First-principles data

When TaSiC2 (P-4m2, #115) is calculated with PET-OMAD-S (machine-learned potential), the elastic stiffness c44 is 75.08 GPa, the polycrystalline Poisson's ratio ν (Hill average) is 0.329, the longitudinal wave velocity of the polycrystalline aggregate is 6.302 km/s, the polycrystalline transverse sound velocity is 3.181 km/s and the elastic-constant Debye temperature TD is 461.5 K.

We ran PET-OMAD-S (machine-learned potential) on Al2GaN3 (I4/mmm, #139) and found that its elastic stiffness c44 is 249.5 GPa, its polycrystalline Poisson's ratio ν (Hill average) is 0.208, its longitudinal wave velocity of the polycrystalline aggregate is 9.688 km/s, its polycrystalline transverse sound velocity is 5.883 km/s and its elastic-constant Debye temperature TD is 941.8 K.